Computed values

crystal, symmetry, experiment, functional, result
Rb2Si4O9, P63/m, Rb2Si4O9 (amorphous): density = 2.862 g/cm³, DFT (r2SCAN), density 3.77 g/cm³; energy above competing phases 6 meV/atom; cohesive energy 5.90 eV/atom
KSe4S5, P-1, -, r2SCAN+rVV10, density 3.20 g/cm³; cohesive energy 2.90 eV/atom